Computed values

## Hf3C2 (R-3m)
TM results
formation enthalpy: -0.9 eV/atom

## ZnHgMgS3 (Imm2)
DFT-r2SCAN results
formation enthalpy: -0.9 eV/atom

## SrCsCO3F (P-6m2)
PBEsol+D3(BJ) results
formation enthalpy: -2.5 eV/atom

## Au6Fr2Se3S (Cm)
DFT-PBEsol results
formation enthalpy: -0.4 eV/atom

## Mg2Cd3STe4 (R3m)
DFT-HSE06 results
formation enthalpy: -0.8 eV/atom

## lead thiosilicate (Ama2)
DFT-r2SCAN results
formation enthalpy: -0.8 eV/atom

## In3Sc2Y (P4/mmm)
DFT-HSE06 results
remark: doubtful: it includes the strain energy of another functional's geometry
formation enthalpy: -0.5 eV/atom

## PtLi2Cu4 (I4/mmm)
DFT-HSE06 results
formation enthalpy: -0.1 eV/atom

## C3Si4Ge7 (R3m)
r²SCAN+SOC results
remark: doubtful: it includes the strain energy of another functional's geometry
formation enthalpy: 0.5 eV/atom

## BaCaOS (P63mc)
DFT-HSE06 results
formation enthalpy: -2.4 eV/atom

## Ga4AsSb3 (P-4m2)
DFT (LDA) results
remark: doubtful: it includes the strain energy of another functional's geometry
formation enthalpy: -0.1 eV/atom

## ScMg2 (Cmcm)
DFT-PBEsol results
formation enthalpy: 0.0 eV/atom

## InPtTiLi (F-43m)
DFT-r2SCAN results
formation enthalpy: -0.8 eV/atom

## dipotassium tellurate (I4/mmm)
DFT (LDA) results
remark: doubtful: it includes the strain energy of another functional's geometry
formation enthalpy: -1.7 eV/atom

## Au4PdSr (F-43m)
DFT-HSE06 results
remark: doubtful: it includes the strain energy of another functional's geometry
formation enthalpy: -0.4 eV/atom

## La2O3 (R-3c)
DFT-r2SCAN results
formation enthalpy: -3.7 eV/atom
experiment: La2O3 (A-type, P-3m1): formation enthalpy -1793.7 kJ/mol (298 K)

## ZnCd2SeTe2 (Imm2)
DFT-r2SCAN results
formation enthalpy: -0.6 eV/atom

## SnInSeS (R3m)
BEEF-vdW results
formation enthalpy: -0.4 eV/atom

## CsRbLiSb (P21/m)
WC results
remark: doubtful: it includes the strain energy of another functional's geometry
formation enthalpy: -0.5 eV/atom

## InAg2 (C2/c)
DFT-PBEsol results
formation enthalpy: -0.1 eV/atom

## CdAg2GeS4 (I-4)
DFT-r2SCAN results
formation enthalpy: -0.5 eV/atom

## Cd4MgS2Te3 (R3m)
LAK results
remark: doubtful: it includes the strain energy of another functional's geometry
formation enthalpy: -0.8 eV/atom

## NbTaSi (Fmmm)
SevenNet-l3i5 (machine-learned potential) results
formation enthalpy: -0.6 eV/atom

## NiCo3Fe6 (Amm2)
DFT-r2SCAN results
formation enthalpy: -0.1 eV/atom

## GaNiCaSr (R3m)
DFT-HSE06 results
remark: doubtful: it includes the strain energy of another functional's geometry
formation enthalpy: -0.3 eV/atom

## TaHf3CN3 (Immm)
SCAN+rVV10 results
remark: doubtful: it includes the strain energy of another functional's geometry
formation enthalpy: -1.6 eV/atom

## Rb2TaSCl5 (I4mm)
PET-MAD-S 1.6+D3(BJ) (machine-learned potential) results
formation enthalpy: -1.9 eV/atom

## RbCs3S2 (P-4m2)
DFT (LDA) results
remark: doubtful: it includes the strain energy of another functional's geometry
formation enthalpy: -1.1 eV/atom

## HfWSi (Ima2)
vdW-DF-C09 results
formation enthalpy: -0.5 eV/atom

## Ga5InP3Sb3 (P3m1)
MS1 results
formation enthalpy: -0.2 eV/atom

## Hf2TiRh (P4/mmm)
DFT-r2SCAN results
formation enthalpy: -0.5 eV/atom

## Pb3Ca2BaS6 (C2/m)
DFT-r2SCAN results
formation enthalpy: -1.5 eV/atom